{"formula": "Bi2Ba5O2(010) surface", "sg": "C2/m", "case": "8.3 Å film", "xc": "r2SCAN", "ionization energy [eV]": 2.3}
{"formula": "BiZnSrF", "sg": "P4/nmm", "case": "Si_Bi center, 1 in 8", "xc": "HSE06", "remark": "doubtful: it includes the strain energy of another functional's geometry", "substitution energy [eV]": 0.7}
{"formula": "CdSn2O2Br2", "case": "N substituting for O in a sheet, 10% N", "xc": "r2SCAN", "electron affinity [eV]": 5.5}
{"formula": "lithium stannate(100) surface", "sg": "Cmc21", "case": "5.0 Å film", "xc": "optB88-vdW", "electron affinity [eV]": 3.7}
{"formula": "InMgCl3", "sg": "Pm-3m", "case": "V_Cl^{0} center, 40-atom cell, from the pure elements", "xc": "LDA", "remark": "doubtful: it includes the strain energy of another functional's geometry", "defect formation energy [eV]": 4.3}
{"formula": "Zn2CdO3", "sg": "Cc", "case": "H_i^{0} center, 36-atom cell, from the pure elements", "xc": "r2SCAN", "defect formation energy [eV]": 0.5}
{"formula": "BiSnCuSe3", "sg": "P21/m", "xc": "HSE06", "volume [Å³/atom]": 26}
{"formula": "NbLaBa2O6", "sg": "C2/m", "case": "Sc_Ba center, 1 in 6", "xc": "r2SCAN", "substitution energy [eV]": 1.4}
{"formula": "InBiS3", "sg": "Pnma", "case": "As_Bi center, 1 in 8", "xc": "r²SCAN+D3(BJ)-ATM+SOC", "remark": "doubtful: it includes the strain energy of another functional's geometry", "substitution energy [eV]": 0.6}
{"formula": "Ni4Si(110) surface", "sg": "I4/m", "case": "3.8 Å film", "xc": "HSEsol", "density of states within about 0.2 eV of the Fermi level [states/eV per atom]": 0.532}
{"formula": "CdLiCsTe2", "sg": "I-4m2", "xc": "PBEsol+D3", "mean electron mass [m_e]": 0.16}
{"formula": "MoWGe2Si2(010) surface", "sg": "Amm2", "case": "4.6 Å film", "xc": "N12", "work function [eV]": 4.1}